According to RPBE, a single Co adatom on Co(0001) with Ga in a quarter of its top layer (remark: not checked against measurements; the added element's arrangement is assumed) has a lowest hopping diffusion barrier of 0.654 eV.
At the RPBE level, Ti_1 on Au(100) (remark: the same calculation in r2SCAN+rVV10 missed its lab check on barriers; the adatom is metastable, as it's lower once it enters or rearranges the surface; functionals disagree on its spin) shows a lowest hopping diffusion barrier of 1.114 eV and an activation energy for adatom exchange with a surface atom of 0.026 eV.
According to DFT-PBEsol, Re_1 on Ir(100) (remark: the same calculation in r2SCAN+rVV10 missed its lab check on barriers) has a lowest hopping diffusion barrier of 1.635 eV and an activation energy for adatom exchange with a surface atom of 0.856 eV.
According to DFT-PBEsol, a single Zn adatom on Zr(0001) (remark: the same calculation in r2SCAN+rVV10 missed its lab check on barriers) has a lowest hopping diffusion barrier of 0.112 eV.